## LiPdIO6 [P-31c, no. 163]
HSE results
calculated smallest direct gap: 3.41 eV
calculated band gap including spin-orbit coupling: 3.39 eV
calculated E_g^dir (with SOC): 3.42 eV

## Rb3TeO4F [P-43m, no. 215]
HSE results
calculated smallest direct gap: 5.10 eV
calculated band gap including spin-orbit coupling: 5.08 eV
calculated E_g^dir (with SOC): 5.08 eV

## FrK2F3 [P-3m1, no. 164]
HSE results
calculated smallest direct gap: 7.21 eV
calculated band gap including spin-orbit coupling: 6.94 eV
calculated E_g^dir (with SOC): 7.11 eV

## CsCoTiSe3 [P2_1/m, no. 11]
HSE results
calculated smallest direct gap: 0.98 eV

## CsNpF6 [R-3, no. 148]
r²SCAN results
calculated smallest direct gap: 1.30 eV
calculated band gap including spin-orbit coupling: 1.15 eV

## Li3RhO4 [C2/m, no. 12]
HSE results
calculated smallest direct gap: 2.13 eV

## HfGe2O6 [C2/c, no. 15]
HSE results
calculated smallest direct gap: 5.99 eV
calculated band gap including spin-orbit coupling: 5.97 eV
calculated E_g^dir (with SOC): 5.99 eV

## C16H14N4O2S [P-1, no. 2]
HSE results
calculated smallest direct gap: 3.59 eV
calculated band gap including spin-orbit coupling: 3.57 eV

## LiCuCrF6 [C2/c, no. 15]
r2SCAN+U results
calculated smallest direct gap: 0.97 eV

## LaCoH6 [R-3m]
HSE results
calculated smallest direct gap: 3.47 eV
calculated band gap including spin-orbit coupling: 3.17 eV

## CsLu2CuS4 [Cmcm, no. 63]
HSE results
calculated smallest direct gap: 2.17 eV
calculated band gap including spin-orbit coupling: 2.12 eV

## SrSn5Se6 [C2/m, no. 12]
r2SCAN+rVV10 results
calculated smallest direct gap: 0.21 eV
calculated band gap including spin-orbit coupling: 0.16 eV